{"compound": "Mn₃Nb₆O₁₁", "space_group": "No. 164", "system": "neutral vacancy on the O sublattice (V_O) (next to 2 Mn and 2 Nb), 40-atom cell, from the pure elements", "method": "PBEsol", "remark": "not the ground state", "E_form [eV]": 5.2}
{"compound": "AgNO₃ (lunar caustic)", "space_group": "No. 167", "system": "neutral vacancy on the O sublattice (V_O), 30-atom cell, from the pure elements", "method": "PBEsol", "E_form [eV]": 1.2}